With PBEsol + Landauer transport, we obtain for the (505̄1) twin GB in MoP (WC prototype) (remark: the same calculation in r2SCAN missed its lab check on pure metals' clean boundaries; a lower structure may exist) an areal resistance of 2.14 fΩ m², a mean probability of electron backscattering at the interface of 57.2 % and an area-normalised Landauer conductance, G/A of 0.2673 ×10¹⁵ S/m². With PBEsol + spin-orbit coupling + Landauer transport, we obtain for the Σ33 (441)[1-10] symmetric tilt grain boundary in bcc Ta (remark: the same calculation in r2SCAN missed its lab check; may depend on the cell's size) an areal resistance of 0.731 fΩ m², a mean probability of electron backscattering at the interface of 56.1 % and an area-normalised Landauer conductance, G/A of 0.7684 ×10¹⁵ S/m². Calculations on the Σ5 (001) twist grain boundary in CsCl-type IrAl with PBEsol + spin-orbit coupling + Landauer transport (remark: the same calculation in r2SCAN missed its lab check on pure metals' clean boundaries; a lower structure may exist) yield an areal resistance of 9.81 fΩ m², a mean probability of electron backscattering at the interface of 75.9 % and an area-normalised Landauer conductance, G/A of 0.07741 ×10¹⁵ S/m². Calculations on the (314̄1) twin boundary in hexagonal close-packed hafnium with PBEsol + Landauer transport (remark: the same calculation in r2SCAN missed its lab check) yield an areal resistance of 2.82 fΩ m², a mean probability of electron backscattering at the interface of 59.6 % and an area-normalised Landauer conductance, G/A of 0.2116 ×10¹⁵ S/m². With PBEsol + spin-orbit coupling + Landauer transport, we obtain for the N-terminated rock-salt TaN(111) / CsCl-type NiAl(110) junction (listed from the bottom up, matched at 11:8 surface cells, strained by up to 1.8%, each crystal's close-packed rows turned from the last one's by 8°) (remark: the same calculation in r2SCAN missed its lab check on sharp joins of pure metals; an idealized interface; a form of nearly equal energy has another resistance; a layer is distorted or partly rebuilt) an areal resistance of 5.41 fΩ m² and an area-normalised Landauer conductance, G/A of 0.1609 ×10¹⁵ S/m².